Computed values

We ran HSE06@PBE on LiBeAs (space group P4/nmm) (+3% biaxial strain in the (100) plane) and found that its calculated energy band gap is 1.46 eV.
We ran HSE12s on trigonal PbRu2O6 (space group P-31m) (fixed PbMn2O6 cell) (remark: doubtful) and found that its calculated energy band gap is 0.55 eV.
When Al5As2Sb3 (space group R3m) is calculated with hybrid DFT (HSE06), the calculated energy band gap is 1.31 eV.
We ran hybrid DFT (HSE06) on rhombohedral V4Cr (space group R-3m) and found that its calculated energy band gap is 0.00 eV.
We ran DFT (r2SCAN) on D022 VNi3 ((001)-plane biaxial strain: +0.75%) and found that its calculated energy band gap is 0.00 eV.
When LaScNiCu (space group Amm2) (on the lattice of LaYNiCu) is calculated with hybrid DFT (HSE06), the calculated energy band gap is 0.00 eV.
When 3R-WS2 (under +1.5% shear between [1-100] and [11-20]) is calculated with mTASK, the calculated energy band gap is 1.43 eV. Experimentally, unstrained WS2 (3R, R3m) has an optical gap of 2.07 eV.
When tetragonal GaIn2AlN4 (space group I-4) is calculated with hybrid DFT (HSE06), the calculated energy band gap is 2.08 eV.
When cubic ZrRh2Cu (space group Fm-3m) is calculated with DFT-LDA, the calculated energy band gap is 0.00 eV.
When hexagonal ScHBrI (space group P6_3mc) is calculated with DD-PBE0, the calculated energy band gap is 3.44 eV.
When monoclinic V3Zn6Al2Ga (space group C2/m) ((001)-plane biaxial strain: -0.75%) is calculated with optB86b-vdW, the calculated energy band gap is 0.00 eV.
When monoclinic CdSbO2F (space group P2_1/m) ((100)-plane biaxial strain: -0.5%) is calculated with DFT-LDA, the calculated energy band gap is 2.08 eV.
When tetragonal CaAg3Ge (space group P4mm) is calculated with vdW-DF3-opt1, the calculated energy band gap is 0.00 eV.
When Sc4As3S (space group Cmmm) (-1% biaxial strain in the (001) plane) is calculated with HISS, the calculated energy band gap is 0.00 eV.
When tetragonal MgCd4O5 (space group I-4) is calculated with hybrid DFT (HSE06), the calculated energy band gap is 1.65 eV.
When half-Heusler ScPtSb (space group F-43m) is calculated with DFT-LDA, the calculated energy band gap is 0.69 eV.
We ran hybrid DFT (HSE06) on Y2CoPtB (space group P4/mmm) (-1.5% biaxial strain in the (110) plane) and found that its calculated energy band gap is 0.00 eV.
When cubic BaSrGe (space group F-43m) is calculated with hybrid DFT (HSE06), the calculated energy band gap is 0.58 eV.
We ran AM05 on cubic BaSrNb2O6 (space group Fm-3m) (7.5 GPa) and found that its calculated energy band gap is 0.00 eV.
When cubic NbRhSn (space group F-43m) is calculated with hybrid DFT (HSE06), the calculated energy band gap is 1.33 eV.
We ran DFT (PBEsol) on tetragonal Si7C (space group I-42m) and found that its calculated energy band gap is 0.25 eV.
When tetragonal HfTiCN (space group I4_1md) (fixed HfZrCN cell) is calculated with DFT (PBEsol), the calculated energy band gap is 0.00 eV.
We ran optB88-vdW on WCu4Al (space group Cmmm) and found that its calculated energy band gap is 0.00 eV.
We ran DFT (PBEsol) on tetragonal Sn4Se5 (space group I4/m) (fixed Sn4S5 cell) and found that its calculated energy band gap is 0.00 eV.
We ran hybrid DFT (HSE06) on orthorhombic Zr2MgIn (space group Cmmm) and found that its calculated energy band gap is 0.00 eV.
When ZrSe2 (space group R-3m) (+1.5% biaxial strain in the (0001) plane) is calculated with HSEsol, the calculated energy band gap is 1.06 eV. Experimentally, unstrained ZrSe2 (phase not stated) has a band gap of 1.2 eV (single crystal, 298 K, indirect, E perpendicular to c, optical transmission).
When orthorhombic In3Al2P2As3 (space group Imm2) (under +3% shear between [100] and [001]) is calculated with hybrid DFT (HSE06), the calculated energy band gap is 1.43 eV.
When BaCa3O4 (space group Pm-3m) is calculated with DSH, the calculated energy band gap is 5.40 eV.
We ran DFT (PBEsol) on CaCN2 (space group P63/mmc) and found that its calculated energy band gap is 3.50 eV.
When tetragonal Al4NP3 (space group P-4m2) (fixed Ga4NP3 cell) is calculated with ωB97X, the calculated energy band gap is 6.46 eV.
When trigonal GeInSbSe (space group P3m1) (fixed GeGaSbSe cell) is calculated with HSE06+D3(BJ), the calculated energy band gap is 0.22 eV.
We ran hybrid DFT (HSE06) on cubic LiTaRuGe (space group F-43m) (fixed LiTaRuSn cell) and found that its calculated energy band gap is 1.34 eV.